Computed values

Crystal, Space group, System, Theory, Remark, Result, lab value
Nb3PtC, Cmcm, -, DFT-r2SCAN, -, elastic constant (C44) 66.1 GPa; elastic constant (C55) 91.5 GPa; elastic constant (C66) 103 GPa, -
tetragonal YPd₄Au₂, "I4/mmm, tetragonal", -, DFT-r2SCAN, -, unscreened plasma energy of free electrons 4.21 eV; least unscreened plasma energy over polarisations 3.94 eV; plasmonic quality −ε1/ε2 at 633 nm 0.20; sunlight absorbed by an opaque piece 39 %; daylight through a 10 nm film 27 %; width of hyperbolic range 0.00 eV, -
monoclinic CaY₅N₆, "C2/m, monoclinic", -, DFT-r2SCAN, -, "electrons per atom (filled shells, Y 4d) 1.5; band centre from the Fermi level (filled shells, Y 4d) -1.52 eV; electrons per atom (filled shells, N 2p) 4.2; band centre from the Fermi level (filled shells, N 2p) -1.22 eV", -
tetragonal BaMg₁₁, "I4₁/amd, tetragonal", -, DFT-r2SCAN, "metallic, and in good metals electrons carry most of the heat", bulk over shear modulus 1.20; longitudinal sound speed 5.73 km/s; transverse sound speed 3.60 km/s; mean sound speed 3.96 km/s; Debye temperature 398 K; minimum lattice thermal conductivity 0.82 W/(m K), -
rhombohedral K₄Np₃VTe₈, "R3̄m, rhombohedral", 237Np Mössbauer spectrum, r2SCAN+rVV10, -, isomer shift against NpAl2 (Np) 17 mm/s, -
monoclinic In₃AsS₃, "Cm, monoclinic", -, r2SCAN+rVV10, -, bulk modulus 32 GPa, -
tetragonal ScHfZnIn, "P4mm, tetragonal", -, DFT-r2SCAN, "metallic, and in good metals electrons carry most of the heat", electronic thermal conductivity by Wiedemann Franz at 300 K 14 W/(m K); bulk over shear modulus 2.20; longitudinal sound speed 4.22 km/s; transverse sound speed 2.25 km/s; mean sound speed 2.51 km/s; Debye temperature 276 K; minimum lattice thermal conductivity 0.66 W/(m K), -
orthorhombic Ca₂CeH₈, "Immm, orthorhombic", -, DFT-r2SCAN, -, formation energy -0.56 eV per atom, -
monoclinic CsCaCuH₄, "P2₁/m, monoclinic", -, r2SCAN shifted to the HSE06 gap, -, refractive index at long wavelengths 1.94; electronic permittivity 3.76; refractive index at 589 nm 2.02; birefringence at long wavelengths 0.027; birefringence at 589 nm 0.037; Abbe number 15, -
monoclinic C₆H₄Cl₂N₂NiO, "P2/c, monoclinic", -, r2SCAN+rVV10, -, quadrupole coupling size (O) 12.2 MHz; highest NQR line (O) 3.58 MHz; field gradient Vzz (N) 9.86 ×10²¹ V/m²; field gradient's asymmetry (N) 0.63; quadrupole coupling size (N) 4.87 MHz; highest NQR line (N) 4.42 MHz, -
tetragonal La₂Pt₆GaB, "I4mm, tetragonal", -, DFT-r2SCAN, -, quadrupole coupling size (Ga) 17.8 MHz; highest NQR line (Ga) 8.91 MHz; field gradient Vzz (B) -0.73 ×10²¹ V/m²; field gradient's asymmetry (B) 0.00; quadrupole coupling size (B) 0.721 MHz; highest NQR line (B) 0.360 MHz, -
CaIrGa, Pnma, -, DFT-r2SCAN, -, reflectance (450 nm) 54 %; reflectance (550 nm) 61 %; reflectance (633 nm) 56 %; reflectance (650 nm) 56 %, -
monoclinic Cs₂Zn(SO₄)₂·6H₂O, "P2₁/c, monoclinic", -, r2SCAN shifted to the HSE06 gap, -, refractive index at 589 nm (at 32° from a) 1.53; refractive index at 589 nm (along b) 1.53; refractive index at 589 nm (at 15° from c) 1.54, "refractive index = 1.5022 (Tutton's salt, at 589 nm, least principal value)"
C10H8N4, P-1, -, r2SCAN+rVV10 shifted to the HSE06 gap, -, onset of direct absorption at 1 per μm 3.44 eV; computed onset above band gap 0.36 eV; onset of direct absorption at 10 per μm 4.11 eV; direct absorption at 589 nm 0.00 per μm; efficiency of an ideal solar cell 0.5 μm thick by direct absorption 1.6 %, -
CsRb2TaPo4, I-42m, -, r2SCAN+rVV10, -, distance to the next valence band 0.07 eV, -
tetragonal LaIr₂Sn₂, "P4/nmm, tetragonal", -, DFT-r2SCAN, -, field gradient Vzz (La) 5.68 ×10²¹ V/m²; field gradient's asymmetry (La) 0.00; quadrupole coupling size (La) 28.3 MHz; highest NQR line (La) 6.06 MHz, -
rhombohedral Na₃Dy₃PaS₈, "R3̄m, rhombohedral", -, DFT-r2SCAN, -, electron density of states mass 0.58 m_e; effective density of conduction states at 300 K 1.1e+19 per cm³; distance to the next conduction band of its spin 0.05 eV; distance to the conduction bottom of the other spin 0.10 eV; hole density of states mass 10 m_e; effective density of valence states at 300 K 8.5e+20 per cm³, -
rhombohedral SrCoGe₂, "R3̄m, rhombohedral", -, DFT-r2SCAN, -, mean Bader charge (Sr) 1.33 e; mean Bader charge (Co) -0.33 e; mean Bader charge (Ge) -0.50 e, -
BaIr2SnSb, P21/m, -, DFT-r2SCAN, -, absorption of a small sphere in water (400 to 700 nm) 25 μm²/μm³; absorption of a small sphere in water (700 to 1350 nm) 6.1 μm²/μm³, -
rhombohedral V₂Mn₃Ru₃, "R3m, rhombohedral", -, DFT-r2SCAN, -, formation energy -0.23 eV per atom, -
tetragonal BaSrRh₂N₂, "P4̄m2, tetragonal", -, DFT-r2SCAN, -, bulk modulus 103 GPa, -
monoclinic Sc₆As₂SeS₃, "C2/m, monoclinic", -, DFT-r2SCAN, -, reflectance (450 nm) 25 %; reflectance (550 nm) 23 %; reflectance (633 nm) 20 %; reflectance (650 nm) 21 %, -
tetragonal VNiPd₆, "P4/mmm, tetragonal", -, DFT-r2SCAN, -, largest spin moment within a sphere 1.52 μB, -
monoclinic Co(O₂)F₂, "P2/c, monoclinic", -, r2SCAN+U+rVV10 shifted to the HSE06 gap, -, refractive index at 589 nm (along b) 1.47; refractive index at 589 nm (along c) 1.47; refractive index at 589 nm (along a) 1.55, -
orthorhombic Ta₂NbMoB₄, "Amm2, orthorhombic", -, DFT-r2SCAN, -, permittivity at 633 nm (ε1) -1.3; permittivity at 633 nm (ε2) 23, -
monoclinic Al₄SiO₈, "C2/m, monoclinic", -, DFT-r2SCAN, -, bulk modulus 204 GPa, "Al4SiO8 (mullite, Pbam): bulk modulus = 166.5 GPa (single crystal, 298 K, derived from single-crystal elastic constants, resonant ultrasound spectroscopy)"
monoclinic Sr₃CaAg, "Cm, monoclinic", -, DFT-r2SCAN, -, magnetic moment 0.05 μB per atom, -
monoclinic Na₃Sr₂UO₆, "C2/m, monoclinic", -, r2SCAN+U, -, distance to the next valence band of its spin 1.48 eV; distance to the valence top of the other spin 1.41 eV, -
triclinic Rb₂KIF₆, "P1̄, triclinic", -, DFT-HSE06, -, computed least direct gap 5.04 eV; computed band gap with spin-orbit coupling 4.95 eV; computed least direct gap with spin-orbit coupling 4.97 eV, -
triclinic RbSeS₄, "P1̄, triclinic", -, r2SCAN + spin-orbit coupling, -, valence spin splitting 0.00 meV; valence spin splitting coefficient α 0.00 eV Å; conduction spin splitting 0.00 meV; conduction spin splitting coefficient α 0.00 eV Å, -
rhombohedral Ba₆IrPt₂, "R3̄, rhombohedral", -, DFT-r2SCAN, -, unscreened plasma energy of free electrons 1.86 eV; least unscreened plasma energy over polarisations 1.74 eV; lowest plasmon 6.51 eV; sunlight absorbed by an opaque piece 59 %; daylight through a 10 nm film 48 %; width of hyperbolic range 0.00 eV, -
triclinic BaAgPdF₆, "P1, triclinic", -, DFT-r2SCAN, -, computed band gap 1.09 eV, -